Calculated properties

formula  system  theory  remark  result
Cu (fcc) sigma-9 (221)[1-10] symmetric tilt boundary containing F  one solute atom per 0.77 nm²  r²SCAN  not checked against measurements  ΔE_seg,FS from substitutional bulk Cu, solute in as-cleaved position, negative if bound -2.18 eV
S at the coincidence interface of Cu(111) with Ta-terminated rock-salt TaN(111)  one solute atom per 0.72 nm², matched at 13:9 surface cells, rotated by 13.9°, TaN strained by -2.3% and -2.3%  r²SCAN  not checked against measurements; an idealized interface, with no sites tried inside the TaN; the partner has distorted; the conductor would break within itself first  solute segregation energy to the free Cu fracture surface relative to a substitutional site in bulk Cu (negative if bound) -2.21 eV
Si at the coincidence interface of Cu(111) with Ti-terminated TiN(111)  one solute atom per 0.66 nm², matched at 4:3 surface cells, rotated by 30°, TiN strained by -2.4% and -2.4%  r²SCAN  not checked against measurements; an idealized interface, with no sites tried inside the TiN; the conductor would break within itself first  solute segregation energy to the free Cu fracture surface relative to a substitutional site in bulk Cu (negative if bound) -0.44 eV